1. SnSe$_{3}$ (100) surface (space group P2$_{1}$/m), 5.6 Å film: hybrid DFT (HSE06) calculated band gap 0.87 eV
2. RhCo, (110)-oriented film, about 9 Å thick ({100} on the underlying cubic axes), with Ni for the outermost Co: HISS calculated band gap 0.00 eV
3. K$_{4}$InBr$_{5}$ (001) surface (space group I4/m), 6.5 Å film: DFT (PBEsol) calculated band gap 3.70 eV
4. VWBC (space group Pm): DFT (PBEsol) calculated band gap 0.00 eV
5. MgAg$_{2}$Zn$_{6}$ (space group C2/m): HISS calculated band gap 0.00 eV
6. LaCN$_{2}$F (space group P2$_{1}$/m): optPBE-vdW calculated band gap 2.99 eV
7. Fe$_{4}$Al$_{3}$Si (110) surface (space group P4/mmm), 4.0 Å film: hybrid DFT (HSE06) calculated band gap 0.00 eV
8. ordered Sr$_{3}$In$_{0.5}$Al$_{0.5}$ (100) surface (space group I4/mmm), 8.6 Å film: hybrid DFT (HSE06) calculated band gap 0.00 eV